Calculated properties

According to optB88-vdW, zinc-blende mercury(II) telluride (110) (t_film = 4.7 Å) has an ionization energy of 5.3 eV. Experimentally, HgTe (F-43m) has an ionisation energy of 5.5 eV (photoelectric threshold).

According to PBE+D3(BJ), K2NaCl3 (11-20) (P-3m1) (t_film = 8.6 Å) has an ionization energy of 6.0 eV.